{"compound": "Sc4As3S", "space_group": "Cmmm", "system": "neutral S-on-As antisite (site 1 of 2), 32-atom cell", "method": "HISS", "near-Fermi-level density of states (DOS, window half-width ≈ 0.4 eV) [states/eV per atom]": 0.228}
{"compound": "AlAu(0 1 0) surface", "space_group": "Pnma", "system": "5.3-Å-thick slab", "method": "LDA+SOC", "near-Fermi-level density of states (DOS, window half-width ≈ 0.2 eV) [states/eV per atom]": 0.316}
{"compound": "stannite SnHgCu2Se4", "system": "Ta replacing Sn (TaSn), 1 in every 4 substituted", "method": "PBEsol", "energy of substitution [eV]": 0.21}
{"compound": "Ag3PSe4(1 0 0) surface", "space_group": "Pmn2_1", "system": "15.7-Å-thick slab", "method": "HLE17", "electron affinity χ [eV]": 5.36}
{"compound": "MoTi2HfN4(11-20) surface", "space_group": "P-3m1", "system": "5.9-Å-thick slab", "method": "r²SCAN", "remark": "doubtful: the cells may differ in a second way, such as a distortion that only some of them made, so their differences needn't come from the stated change", "near-Fermi-level density of states (DOS, window half-width ≈ 0.2 eV) [states/eV per atom]": 0.380}
{"compound": "AlGa2Sr", "space_group": "Pnma", "method": "PBEsol", "remark": "without LO-TO splitting", "highest optical phonon frequency at Γ [cm^-1]": 293}
{"compound": "ordered Sr0.25Ca0.75O", "space_group": "Pm-3m", "system": "Lu replacing Sr (LuSr), 1 in every 4 substituted", "method": "MS-PBEl", "remark": "doubtful: the moment doesn't fit the electron count, so bands are partly filled on this k-mesh", "net spin magnetic moment per cell [μB]": 0.778, "largest on-site spin moment [μB]": 0.035}
{"compound": "Bi3Ca5O12", "space_group": "P-62m", "system": "neutral Bi self-interstitial (Bi_i), supercell of 40 atoms", "method": "r²SCAN", "displacement d_max of the most displaced host atom [Å]": 0.246}
{"compound": "Y2SSeH2", "space_group": "P-3m1", "system": "neutral missing H atom (VH), supercell of 54 atoms", "method": "HSE06", "calculated largest energy gap near the Fermi level [eV]": 1.746, "calculated HOMO-LUMO gap [eV]": 0.915, "net spin magnetic moment per cell [μB]": 1, "largest on-site spin moment [μB]": 0.069}
{"compound": "Sc4Pd2CuGa", "space_group": "R-3m", "system": "Ge substituting for Ga, 1 in 4", "method": "r²SCAN", "near-Fermi-level density of states (DOS, window half-width ≈ 0.4 eV) [states/eV per atom]": 0.628}
{"compound": "YHSe2", "space_group": "P2_1/m", "system": "nanosheet, 1 monolayer", "method": "HLE17", "electron affinity χ [eV]": 5.15}
{"compound": "VIrCuGa", "system": "(110) film, about 10 Å thick, with Mn for the outermost Cu", "method": "PBEsol", "remark": "doubtful", "near-Fermi-level density of states (DOS, window half-width ≈ 0.2 eV) [states/eV per atom]": 0.664, "spin polarization near EF [%]": 1.60, "largest on-site spin moment [μB]": 2.661}